Calculated properties

compound; space group; system; functional; remark; result
La,Si-codoped polar orthorhombic (Pca2_1) Hf0.5Zr0.5O2 with La on 6.25% and Si on 3.12% of the cation sites and compensating vacancies on 1.56% of the O sites; -; unstressed, one Zr15Hf14La2SiO63 special quasi-random structure, single-domain, long axis labelled 1, positive 3 along the polarization relative to the fluorite parent phase; DFT (PBEsol); not checked against measurements; "elastic constant C11 320 GPa; elastic constant C22 337 GPa; elastic constant C33 334 GPa; elastic constant C23 124 GPa; elastic constant C13 114 GPa; elastic constant C12 127 GPa"
gas-phase reaction [BeI2]2 → 2 BeI2; -; -; a collision-limit estimate on r2SCAN-D4//PBE0-D3(BJ); not checked against measurements; "common logarithm of an upper bound on the high-pressure-limit rate constant in s⁻¹ at 200 °C 7.4; common logarithm of an upper bound on the high-pressure-limit rate constant in s⁻¹ at 300 °C 9.2; common logarithm of an upper bound on the high-pressure-limit rate constant in s⁻¹ at 400 °C 10.5"
gas-phase electron-impact dissociative ionization e + Rh(CO)(PH3) → Rh(CO)⁺ + PH3 + 2e; -; -; ωB97M-V//ωB97X-D3(BJ); not checked against measurements; reaction threshold energy from thermochemistry at 0 K 9.01 eV
methylated amorphous SiO2 (a model of SiOCH), with 2.8 Si-CH3 and 1.4 OH per nm², carrying the product of O-H* + Ru(C6H6)(chd) → O-Ru(C6H6)(chd·H)*; -; reaction Ru(C6H6)(chd·H)* + H2 → Ru(chd·H)(H2)* + C6H6 (with further changes of bonds), surface cell area 1.45 nm²; optB88-vdW//r2SCAN+rVV10; "not checked against measurements; a lower path may exist; one patch of a glass that a learned potential made; the slab may have a lower form"; "activation barrier from the adsorbed state 1.21 eV; E_TS relative to the separated reactants 1.11 eV"
amorphous ternary oxide containing indium and zinc in a mole ratio of 1 to 3; -; "Zn atom (bonded to 4 O; 3.56 Å from the defect) at an O vacancy holding two H (charge +2; as one H on metal and a hydroxyl; the missing O was bonded to 3 In and 1 Zn; nearest metals Zn at 2.1 Å, In at 2.1 Å, In at 2.2 Å, In at 2.7 Å and Zn at 2.8 Å)"; r2SCAN meta-GGA; "not checked against measurements; a learned potential made the glass; without the cell's charged background, about 0.2 eV higher per unit of positive charge; with the core hole its sign may differ"; "Zn 1s binding energy shift without final-state effects, relative to the Zn average in the defect-free film 0.14 eV; initial-state Zn 1s core-level binding energy shift relative to the same atom in the defect-free structure 0.04 eV"
HBr-adsorbed bixbyite In2O3(111) (0.6 HBr/nm², initially bare); -; reaction HBr(g) → HBr(surface, split or whole), 1.78 nm² supercell; RPBE//r2SCAN+rVV10; not checked against measurements; coverage-averaged reaction energy, 0 → this coverage -2.06 eV
loss of H⁻ from ScH2 on gas-phase electron attachment to leave neutral ScH; -; -; B2GP-PLYP-D3(BJ)//ωB97X-D3(BJ); "not checked against measurements; a ground state's spin is unsure"; reaction threshold energy from thermochemistry at 0 K 2.21 eV
two H sitting in one O vacancy of amorphous In-Ga-Zn oxide having In:Ga:Zn = 2:1:2; -; site-averaged; HISS + transition-state theory with r2SCAN prefactors; "a learned potential made the glass; not checked against measurements; a larger cell would probably lower r2SCAN's barrier at some sites"; "log10(Γ/s⁻¹) of the minimum-barrier 2 H(metal) → H(metal) + hydroxyl transition, q = 0, T = 100 °C -4.9; log10(Γ/s⁻¹) of the minimum-barrier 2 H(metal) → H(metal) + hydroxyl transition, q = 0, T = 250 °C 0.3; log10(Γ/s⁻¹) of the minimum-barrier 2 H(metal) → H(metal) + hydroxyl transition, q = 0, T = 400 °C 3.2"
gas-phase reaction ZnMe2(NHMe2) → ZnMe2 + HNMe2; -; -; a collision-limit estimate on r2SCAN-D4//PBE0-D3(BJ); not checked against measurements; common logarithm of an upper bound on the high-pressure-limit rate constant in s⁻¹ at 200 °C 12.6
clean Si(111)-2×2 with adatoms; -; "reaction SiH3Cl(g) → SiH2Cl* + H* (dissociative adsorption; SiH2Cl goes to the Si rest atom and H to the Si adatom) at an adatom and the nearest rest atom (bare Si and bare Si), 1.54 nm² cell"; r2SCAN+rVV10; -; "Si-Si distance at the transition state (a bond that the reaction forms) 2.46 Å; saddle-point distance R(H···Si) of the bond formed in the reaction 2.34 Å; saddle-point distance R(Si···H) of the bond broken in the reaction 1.57 Å"
gaseous TiO(OH); -; name: hydroxooxotitanium; r2SCAN-D4//ωB97X-D3(BJ); not checked against measurements; "IP_vert 7.63 eV; adiabatic ionization energy 6.97 eV; EA_v 1.06 eV"
the reaction HCO* → CO* + H* on Ru(10-11); -; -; harmonic transition-state theory on RPBE//rev-vdW-DF2; -; "log10 k_fwd (s⁻¹) at 200 °C 9.1; log10 k_fwd (s⁻¹) at 300 °C 9.9; log10 k_fwd (s⁻¹) at 400 °C 10.5; log10 of the reverse rate constant in s⁻¹ at 300 °C, per site at unit coverages 0.9"
N at the coincidence interface of Mo(110) with N-terminated WC-type TaN(0001); -; one solute atom per 1.05 nm², matched at 15:14 surface cells, rotated by 0.4°, TaN strained by 1.4% and -0.7%; RPBE; "the same calculation in r2SCAN missed its lab check; an idealized interface, with no sites tried inside the TaN; the fracture surfaces are metastable"; Rice-Wang ΔW_sep per solute, solute retained on the cleaved TaN surface (< 0 embrittling) 1.91 eV
cubic Mo; Im-3m; freestanding 1.12-nm-thick (110)-oriented thin film, slab of 5 atomic layers, ordered Cl adlayer (7.1 atoms/nm²) on the top surface, 300 K, transport along [1-1-1]; r2SCAN meta-GGA; "not checked against measurements; the adsorbed atoms are so close that they probably repel and overlap"; "ballistic electrical conductance per unit width with a rigid -0.2 eV shift of the Fermi level 14.8 G₀/nm; ballistic electrical conductance per unit width with a rigid -0.1 eV shift of the Fermi level 14.4 G₀/nm; ballistic electrical conductance per unit width with a rigid +0.1 eV shift of the Fermi level 14.5 G₀/nm; ballistic electrical conductance per unit width with a rigid +0.2 eV shift of the Fermi level 16.9 G₀/nm"
otherwise H-covered Si(001)-2×1 with rebonded SB steps; -; reaction Si2H6(g) → Si2H5* + H* (dissociative adsorption) at two neighbouring rebonded atoms at a step's foot (bare Ge and bare Ge), 4.73 nm² cell; transition-state theory on RPBE//r2SCAN+rVV10; r2SCAN+rVV10 missed its lab check on barriers; "log10 of the number of barrier crossings per second per free site from the gas at 1 Torr, 400 °C -0.7; log10 of the number of barrier crossings per second per free site from the gas at 1 Torr, 600 °C -0.1; log10 of the number of barrier crossings per second per free site from the gas at 1 Torr, 800 °C 0.3; log10 of the number of barrier crossings per second per free site from the gas at 1 Torr, 1000 °C 0.6"
amorphous InGaZnO4 (cooled at 270 K/ps); -; "In atom (bonded to 6 O; 3.46 Å from the defect) at an O vacancy holding one H (charge -1; as H on metal; the missing O was bonded to 2 In and 1 Ga; nearest metals In at 1.8 Å, Ga at 2.1 Å, In at 2.4 Å, In at 3.5 Å and Ga at 3.5 Å)"; r2SCAN meta-GGA; "not checked against measurements; a learned potential made the glass; it may ionize in a larger cell; metals trap two of the electrons, and in HSE06 such forms are almost never as stable as charge +1; without the cell's charged background, about 0.2 eV higher per unit of positive charge; with the core hole its sign may differ"; "In 1s binding energy shift without final-state effects, relative to the In average in the defect-free film -0.40 eV; initial-state In 1s core-level binding energy shift relative to the same atom in the defect-free structure -0.15 eV"
pristine NiAl (110) facet; -; N atom (bonded to 2 C and Si) of intact adsorbed SiH3(NiPr2), adsorption density 1.08 nm⁻²; PBEsol ΔSCF on r2SCAN+rVV10 geometries; "not checked against measurements; partly dissociated, with a bond stretched by over 18%"; ΔBE(N 1s) vs. N bonded to 2 C and Si in SiH3(NiPr2)(g) (adsorbate-free surface work function added) -0.79 eV
free-standing Hf0.5Zr0.5O2 slab (parent phase: polar orthorhombic Pca21, orientation: (111), cation layers: 2); -; [001] polar axis, Hf and Zr on alternating atomic planes, adsorption of 4 H2O per face plus transfer of 1 H⁺ from the positive to the negative face in each 45 Å² cell; HSE06 on r2SCAN+rVV10 geometries; not checked against measurements; "surface energy per unit area (mean of both faces, relative to the crystal and free H2O at 0 K) -0.18 J m-2; ΔE vs. bulk m-phase (P21/c) and free H2O at 0 K -60.1 meV per cation; energy of the uncleaved crystal above the bulk monoclinic phase (space group P21/c) 66.5 meV per cation; H2O adsorption energy per cell relative to the bare film (negative = favorable) -7.730 eV"
*CHCHCHCCHO + *O → *CHCHCHCCO + *OH on Cu(111); -; -; harmonic transition-state theory on RPBE//rev-vdW-DF2; -; "log10 of the forward reaction rate per site in s⁻¹ at unit coverages and 200 °C -1.1; log10 of the forward reaction rate per site in s⁻¹ at unit coverages and 300 °C 1.5; log10 of the forward reaction rate per site in s⁻¹ at unit coverages and 400 °C 3.3; log10 of the reverse rate constant in s⁻¹ at 300 °C, per site at unit coverages -0.6"
rutile (TiO2); -; interstitial P atom; DD-RSH-CAM; "a lower state may be missing; an unsure finite-size correction; this method missed its lab check"; "(5+/4+) transition level above the valence band 3.80 eV; (5+/4+) transition level below the conduction band 0.28 eV"
rearranged form of bare β-Ga2O3(010), after adsorbing 15.3 HCl per nm²; -; removal of one surface atom as GaCl3(g), 1.37 nm² cell; HSE06//r2SCAN+rVV10; "not checked against measurements; a rebuilt layer, which a real surface needn't reach; an upper bound"; removal energy of the most easily removed site found, with surface species providing any ligands 0.74 eV
monoclinic HfO2; -; Ti dopant on a Hf site neighboring an O monovacancy, charge -2, spin 1, on the O site with 4 Hf at a mean 2.20 Å, about C1 symmetry, nucleus: Ti with 6 O at 2.13 to 2.29 Å, part of the defect and with the most spin; HSE06 hybrid DFT; "transition-metal guests' couplings missed their lab check; the orbital term is left out, and may be large"; A_dip(⁴⁷Ti) (A∥ = A_iso + 2A_dip) 3.22 MHz
the reaction N2H4* → NH2NH* + H* on Rh(111) precovered with 6.0 Cl per nm²; -; 1.01 nm² cell; optB88-vdW//rev-vdW-DF2; not checked against measurements; ΔE_rxn (species adsorbed separately) 0.33 eV
cubic Pd; Fm-3m; interstitial N atom, lowest-energy site before ZPE correction, N coordinated by 4 Pd; r2SCAN meta-GGA; run without spin, though r2SCAN would give the crystal moments; "N LVM energy (lowest of 3 modes, fixed host) 78 meV; N LVM energy (middle of 3 modes, fixed host) 78 meV; highest of the three localised-mode energies of nitrogen (frozen host) 78 meV"